HSE06 on r²SCAN geometries gives an O atom (bonded to 4 In; 3.39 Å from the defect) at an O vacancy (charge 0; the missing O was bonded to 1 In, 1 Ga and 1 Zn; nearest metals Ga at 1.5 Å, Zn at 1.8 Å, In at 1.8 Å, In at 3.4 Å and Zn at 3.4 Å) in amorphous InGaZnO4 (cooled at 3 K/ps) (remark: such values missed their lab check; a learned potential made the glass; the sign means little, as η is near 1) a C_Q(¹⁷O) of 1.90 MHz.